Calculated properties

V4Co7Ge6 [Im-3m]
functional: WC
net magnetization: 0.29 μ_B/atom

Fe2RuPd [Pmmm], fixed Fe2CoPd cell
functional: LDA
net magnetization: 0.92 μ_B/atom

Nb3VO8 [P2/m]
functional: PBEsol
net magnetization: 0.20 μ_B/atom

Mn2PdSSe2 [P3m1]
functional: LDA
net magnetization: 1.30 μ_B/atom

CoCd [P-6m2], fixed CoZn cell
functional: optB86b-vdW
net magnetization: 0.50 μ_B/atom

MnZnTe2 [Cm], +1.5% biaxial strain parallel to (010), zero out-of-plane strain
functional: LDA
net magnetization: 0.00 μ_B/atom

Li2MnFeO4 [P2], -1% biaxial strain in the (001) plane
functional: PBEsol
net magnetization: 0.00 μ_B/atom

NbMoO5 [Amm2], at 4 GPa
functional: HSEsol
net magnetization: 0.10 μ_B/atom

Sr3YNiO6 [R-3c]
functional: r²SCAN
net magnetization: 0.09 μ_B/atom

TiCrP4 [Pnnm]
functional: PBE
net magnetization: 0.00 μ_B/atom

LiAgNi2O4 [P2/m]
functional: PBE
net magnetization: 0.18 μ_B/atom

LiCoF4 [P21/c]
functional: PBE
remark: not the ground state
net magnetization: 0.67 μ_B/atom